Computed values

| Crystal | System | Functional | Remark | Result |
|---|---|---|---|---|
| amorphous Ga-Zn oxide (Ga:Zn = 1:5) | O atom (bonded to 4 Zn; 3.73 Å from the defect) at interstitial H (charge -1; as H on metal; nearest metals Zn at 1.6 Å, Zn at 2.7 Å, Zn at 2.8 Å, Zn at 3.0 Å and Zn at 3.2 Å) | r²SCAN | such values missed their lab check; a learned potential made the glass; usually not the lowest form at this charge; includes a lasting rearrangement of the glass | quadrupole coupling C_Q of ¹⁷O 0.85 MHz; field-gradient asymmetry η 0.84 |
| interstitial hydrogen in amorphous indium gallium zinc oxide (In:Ga:Zn = 2:3:1) | charge -1, H bonded to an O whose In neighbours lie at 2.22, 2.23, 2.27 Å, next O at 1.81 Å from the H | r²SCAN | a learned potential made the glass; this method's wavenumbers just missed their lab check | harmonic O-H stretch wavenumber 3247 cm-1; O-H bond length 0.989 Å; Bader charge of H 0.61 e |
| bare (110) face of RuAl | surface Al atom (bonded to 6 Ru and 3 Al, and to S of the adsorbate; level with the adsorbate-free surface's top heavy atom) beside reacted COS (split into CO (on Ru) and S (on Al and Ru)), surface concentration Γ = 1.00 nm⁻² | r2SCAN+rVV10 | other products may be lower | shortest bond length Al-Ru 2.53 Å; longest bond length Al-Ru 2.70 Å; shortest bond length Al-Al 2.91 Å; longest bond length Al-Al 3.01 Å; bond length Al-S (to the adsorbate) 2.38 Å |
| (11-24) twin boundary in WC-type TaN | - | GGA-PBEsol | not checked against measurements | work of separation 4.18 J/m² |